Calculated properties

bare Ru(0001) versus amorphous HfO2 with 6.7 OH per nm², initial uptake of tetrakis(dimethylamido)hafnium after the inhibitor N,N-dimethylaniline (100 Pa; a full layer wherever it stays), precursor at 10 Pa by transition-state theory on optB88-vdW//r2SCAN+rVV10 (no better than guessing on published processes) (remark: r2SCAN+rVV10 missed its lab check on sticking probabilities; first steps on ideal surfaces, not a film's selectivity; one patch of a glass that a learned potential made; this approach missed its lab check on selectivity; uptake on Ru(0001) may be too high) => log10(R_Ru(0001)/R_HfO₂) for uptake at 150 °C -16.4, log10(R_Ru(0001)/R_HfO₂) for uptake at 250 °C -15.3, log10(R_Ru(0001)/R_HfO₂) for uptake at 350 °C -14.5